DFT results

| Formula | Case | Method | Remark | Shortest F–N distance [Å] | Mean change in the vectors of bonds distant from the dopant sites [Å] |
|---|---|---|---|---|---|
| vacuum-separated Hf0.5Zr0.5O2 (100) slab containing 6 cation planes and constructed from the non-centrosymmetric orthorhombic structure (space group Pca2_1) | polar axis c, Hf and Zr in alternate planes, 1×2 cell, bare, doped with 1 N for O and 1 F for O per 51 Å² cell, dopants in the middle layers | r2SCAN+rVV10 | not checked against measurements; the doped film is only metastable | 3.60 | 0.03 |